Au2CuPd9 (#123) | r²SCAN | B_0: 175 GPa
Fe5P6TeO24 (#1) | r²SCAN+U | B_0: 114 GPa
Y4Ge3Si (Pmm2) | r²SCAN | B_0: 87 GPa
NbUCsO6 (#14) | r²SCAN | B_0: 34 GPa